DFT results

Ge8Se7S (P-1) was studied in hybrid DFT (HSE06), where its calculated band-gap energy (incl. SOC) equals 1.40 eV. Within DFT (r2SCAN), Ta13O33 (P2/m) is found to have a ΔEf of -3.01 eV per atom. palmierite-type Ba3Nb2O8 was studied in DFT-PBEsol, where its D_calc equals 5.46 g cm⁻³ and its formation energy with respect to competing phases equals 41 meV per atom. Heusler Ir2MnAl (Fm-3m) was studied in DFT (r2SCAN), where its ΔEf equals -0.75 eV per atom. LaOI (R-3m) was studied in DFT (r2SCAN), where its bulk modulus K equals 22 GPa. Within hybrid DFT (HSE06), YScTiO5 (Pnma) is found to have a ΔEf of -3.53 eV per atom. A neutral vacant O site in Ag2Pd2O7 (Fd-3m) (O-rich conditions) was studied in DFT-PBEsol, where its ΔEf equals 0.93 eV. Within hybrid DFT (HSE06), PbS2 (I4/mcm) is found to have a calculated minimum vertical gap between the valence and conduction bands of 1.34 eV. Within r2SCAN+rVV10, Ni26Bi15S16 (Pm) (remark: the magnetic order is undecided) is found to have a maximum local magnetic moment of 0.64 Bohr magnetons, a magnetisation μ0M of 0.01 T, an absolute spin polarisation at the Fermi level of 1 % and an energetic preference for ferromagnetism over the lowest-lying alternative ordering of 2 meV per magnetic atom. Within r2SCAN+rVV10, ScSbSi2Se6 (R3) is found to have a ΔEf of -0.79 eV per atom. Y4PtTe5 (C2/m) was studied in r2SCAN+rVV10, where its D_calc equals 6.00 g cm⁻³, its formation energy with respect to competing phases equals 245 meV per atom and its energy of cohesion equals 4.97 eV per atom. Pa3Si (I4/mmm) was studied in DFT (r2SCAN), where its D_calc equals 13.79 g cm⁻³, its energy of cohesion equals 6.25 eV per atom and its density of states at the Fermi energy equals 1.60 per eV per atom. Within DFT (r2SCAN), YSc2AlO6 (Cmc2_1) is found to have a ΔEf of -3.67 eV per atom. TiGe2O6 (P4_2/mnm) was studied in DD-r2SCANH with spin-orbit coupling, where its energy by which the lowest direct gap exceeds the band gap with the DD-r2SCANH functional equals 0.00 eV. the ZrP2(101) surface (I4/mcm) was studied in DFT (r2SCAN), where its E_surf equals 1.48 J/m². Fe2Mo3O12 (Pbcn) was studied in r2SCAN+U, where its average volume per atom equals 16.6 Å³/atom.